HSE run on HfZrO4 [Pc], Al on Hf's site next to Sc on Hf's site, polar orthorhombic phase, Hf and Zr in alternate (001) planes, charge -1, spin 1/2, about C1 symmetry, nucleus: Sc with 7 O at 2.04 to 2.58 Å, part of the defect, 2.58 Å from the atom with the most spin (remark: transition-metal guests' couplings missed their lab check; this charge is never the stable one) finished: principal ⁴⁵Sc hyperfine value (smallest in size) = -2.40 MHz, principal ⁴⁵Sc hyperfine value (middle in size) = -5.85 MHz, principal ⁴⁵Sc hyperfine value (largest in size) = -5.96 MHz, core-polarization part of the isotropic ⁴⁵Sc hyperfine coupling = 0.33 MHz
HSE06 on r²SCAN geometries run on a-InGaZnO (In:Ga:Zn = 2:1:1), In atom (bonded to 4 O and 1 H; to 6 O without the defect; 1.94 Å from the defect) at an O vacancy with one H 2.2 Å away (charge -1; as H on metal; the missing O was bonded to 1 In and 2 Ga; the metals nearest to the vacant site are Ga at 1.0 Å, Ga at 1.8 Å, In at 2.7 Å, In at 3.0 Å and Zn at 3.4 Å) (remark: such values missed their lab check, which had only other elements; a learned potential made the glass; metals trap two of the electrons, and in HSE06 such forms are almost never as stable as charge +1; the sign means little, as η is near 1) finished: quadrupole coupling C_Q of ¹¹⁵In = -217 MHz
HSE06//r²SCAN+rVV10 run on α-cristobalite SiO₂(101) surface, reconstructed and NH₂-decorated, after 2.5 HCl/nm² have adsorbed, 1.63 nm^2 surface supercell (remark: the surface is metastable, as it has a lower form) finished: shift of the vacuum level from the unmodified surface (against the potential deep in the slab) = 1.33 eV
r²SCAN on HSE06 geometries run on diamond-cubic Ge [Fd-3m], Au on Ge's site, at the measured lattice, charge -2, spin 1/2, about Cs symmetry, nucleus: Ge with 4 Ge at 2.45 to 2.46 Å, 7.94 Å from the atom with the most spin, mean of 2 alike (remark: sensitive to the k-mesh; the isotropic part lacks core polarization) finished: isotropic ⁷³Ge hyperfine coupling a = -9.70 MHz, axial ⁷³Ge hyperfine coupling b (A∥ = a + 2b) = -1.41 MHz
r²SCAN+rVV10 run on 5-atom In cluster on the Rh(111) surface, not reacted with the substrate (remark: this method missed its lab check; the program warned about an electronic state; the slab's magnetism may be an artefact) finished: energy of the heaped or upright form less the flat-lying form = 1.20 eV
r²SCAN run on Zr_Ru in a-Ru₇₂B₂₈, averaged over the different sites (remark: this method missed its lab check; a learned potential made the glass; some hops don't start from their lowest state; only 1 site gave a value; sites were chosen for an easy hop of the host's atom) finished: activation energy of the vacancy hop relative to Ru's own (barrier difference less binding) = -1.73 eV
RPBE ΔSCF on r²SCAN+rVV10 geometries run on fully NH-covered TiN(111), with NH on the N sites that continue the bulk lattice, Si atom (in SiH2; bonded to 2 H, and to 2 N of the surface) of reacted SiH2I2 (split into SiH2 (on N) and 2 × I (with no bond to the surface)), at a coverage of 1.08/nm² (remark: not checked against measurements; an idealized termination; other products may be lower) finished: core-level Si 2p3/2 binding-energy shift (relative to Si bonded to 2 H and 2 I in gaseous SiH2I2, after adding the adsorbate-free surface's work function) = -4.65 eV
PBEsol on HSE06 geometries run on all-amorphous SiO₂-on-InGaZnO₄ stack, interstitial O (charge -2; 1.6 Å into the amorphous SiO2 from the interface; nearest its centre are O at 0.0 Å, Si at 1.6 Å and Si at 1.7 Å) in a stack (remark: atoms' shifts narrowly missed their lab check; one small model of the interface; includes a wider rearrangement of the stack; atoms move off their sites) finished: initial-state Si 2p binding-energy shift caused by the defect (one atom 1.6 Å from the defect's centre) = -1.04 eV, initial-state Si 2p binding-energy shift caused by the defect (one atom 1.7 Å from the defect's centre) = -1.06 eV, initial-state O 1s binding-energy shift caused by the defect (one atom 2.4 Å from the defect's centre, the lower in value of 2 sorts there) = -1.57 eV, initial-state O 1s binding-energy shift caused by the defect (one atom 2.4 Å from the defect's centre, the higher in value of 2 sorts there) = -1.39 eV, initial-state O 1s binding-energy shift caused by the defect (one atom 2.6 Å from the defect's centre) = -0.62 eV, initial-state O 1s binding-energy shift caused by the defect (one atom 2.7 Å from the defect's centre, the 3rd highest in value of 3 sorts there) = -1.20 eV
r²SCAN on HSE06 geometries run on monoclinic ZrO2 [P21/c], Ta on Zr's site next to Y on Zr's site, charge -1, spin 1/2, about C1 symmetry, nucleus: Zr with 7 O at 2.05 to 2.28 Å, 3.43 Å from the atom with the most spin (remark: not checked against measurements) finished: quadrupole coupling eQVzz/h of ⁹¹Zr = -23.0 MHz
r²SCAN+rVV10//rev-vdW-DF2 run on SiH₂OCH(CH₃)₂* dissociating to CH₃CH(CH₃)O* + SiH₂* on Si/Ti-terminated C54 TiSi₂(131) in the a < b < c axis convention (remark: the same calculation in rev-vdW-DF2 missed its lab check) finished: activation barrier from the adsorbed reactant = 0.27 eV
r²SCAN run on diamond cubic Si, O-Zn pair (Oᵢ–Zn_Si), M_tot = 1 μ_B at q = -1, M_tot = 0 μ_B at q = -2 (remark: the pair isn't bound at some charges; such energies were too low in their lab check) finished: vertical photoionization energy (electron release from charge -2) = 0.31 eV, vertical emission energy if radiative (hole capture at charge -2) = 0.46 eV
r²SCAN ΔSCF on r²SCAN+rVV10 geometries run on pristine Ta(110), Cl atom (bonded to 4 Ta of the surface; one of 2 alike) of the adsorbed product of the step TiCl3* → TiCl2* + Cl* (earlier: TiCl4 dissociates at its bond to Cl), at a coverage of 0.81/nm² (remark: its lab check passed, but had no case like this; may be in another magnetic state; the product may have lower forms) finished: core-level Cl 2p3/2 binding energy (from the Fermi level, calibrated to one measured line) = 199.90 eV
r²SCAN+rVV10 run on bare Ru(0001) surface, band of the Al-C stretch of CH3 bonded to Al (one mode per cell) at the reacting site after the step AlMe2(OiPr) → AlMe(OiPr)* + Me*, supercell cross-section 1.0 nm² (remark: not checked against measurements; the product may have lower forms) finished: infrared intensity (per cell, field normal to the surface) = 9.9 km/mol
HSE06 at r²SCAN's lattice run on zinc-blende GaAs [F-43m], As on Ga's site next to S on As's site, charge +1, C3v symmetry, local vibrational mode: the only one, 2-fold degenerate finished: harmonic wavenumber (64-site cell, one k-point) = 318 cm-1
r²SCAN with HSE06 band edges run on cubic Sc2O3 [Ia-3], Ir on Sc's site, on the 8a site with 6 O neighbours at a mean 2.12 Å finished: zero phonon line (electron capture at charge +1) = 3.32 eV, relaxation energy (electron capture at charge +1) = 0.75 eV, mean phonon energy (electron capture at charge +1) = 77 meV, lower bound on the Huang Rhys factor (electron capture at charge +1) = 9.7, classical barrier to nonradiative capture (electron capture at charge +1) = 2.21 eV, emission width at 300 K (electron capture at charge +1) = 0.59 eV
r²SCAN+rVV10 run on WZ ZnO(0001) between (0001)-oriented hafnium plates with no voltage across them, 8 cation layers, hexagonal close-packed Hf strained to fit the film, single ferroelectric domain (remark: not checked against measurements) finished: mean out-of-plane polar cation-anion offset in the bulk = 0.63 Å